First-principles data

BiAu5Mn (space group #123); r²SCAN+SOC; orbital contribution to the Mn magnetic moment with spins oriented along the c axis: -0.005 Bohr magnetons; Mn orbital moment for magnetization along the b axis: -0.015 Bohr magnetons
Ga5Mn2Y (space group #139); r²SCAN+SOC; orbital contribution to the Mn magnetic moment with spins oriented along the c axis: 0.013 Bohr magnetons; orbital moment of Mn for a-axis magnetisation: 0.011 Bohr magnetons
MnTi6Ge2 (space group #189); r²SCAN+SOC; orbital contribution to the Mn magnetic moment with spins oriented along the c axis: 0.003 Bohr magnetons; orbital moment of Mn for a-axis magnetisation: 0.001 Bohr magnetons
CuCo2Nb (space group #123); r²SCAN+SOC; orbital contribution to the Co magnetic moment with spins oriented along the c axis: 0.036 Bohr magnetons; orbital moment of Co for a-axis magnetisation: 0.037 Bohr magnetons
Fe5Hf2B4 (space group #69); r²SCAN+SOC; Hf orbital moment for magnetization along the b axis: -0.031 Bohr magnetons
Cs3TlMn2Cl8 (space group P-3m1); r²SCAN+SOC; orbital contribution to the Mn magnetic moment with spins oriented along the c axis: 0.004 Bohr magnetons; orbital moment of Mn for a-axis magnetisation: 0.006 Bohr magnetons
RhVGe (space group #129); r²SCAN+SOC; orbital moment of V for a-axis magnetisation: 0.001 Bohr magnetons
ZnCo2Y2 (space group #15); r²SCAN+SOC; orbital moment μL of Y for spins parallel to [0.41 0 1]: -0.011 Bohr magnetons; orbital moment μL of Co for spins parallel to [0.41 0 1]: 0.058 Bohr magnetons; orbital moment μL of Y for spins parallel to [1 0 −0.40]: -0.005 Bohr magnetons; orbital moment μL of Co for spins parallel to [1 0 −0.40]: 0.059 Bohr magnetons
GaMnSe3 (space group #12); r²SCAN+SOC; orbital moment μL of Mn for spins parallel to [1 0 −0.29]: 0.023 Bohr magnetons; orbital moment μL of Mn for spins parallel to [0.24 0 1]: 0.019 Bohr magnetons
Fe5O4F8 (space group #65); r²SCAN+SOC; O orbital moment for magnetization along the b axis: 0.002 Bohr magnetons; orbital contribution to the O magnetic moment with spins oriented along the c axis: -0.001 Bohr magnetons
FeCuS4 (space group #10); r²SCAN+SOC; orbital moment μL of Cu for spins parallel to [1 0 −0.23]: 0.004 Bohr magnetons; orbital moment μL of Fe for spins parallel to [1 0 −0.23]: 0.013 Bohr magnetons; Cu orbital moment for magnetization along the b axis: 0.007 Bohr magnetons; Fe orbital moment for magnetization along the b axis: 0.005 Bohr magnetons
FeCsS2 (space group #71); r²SCAN+SOC; orbital contribution to the Fe magnetic moment with spins oriented along the c axis: 0.033 Bohr magnetons; orbital moment of Fe for a-axis magnetisation: 0.035 Bohr magnetons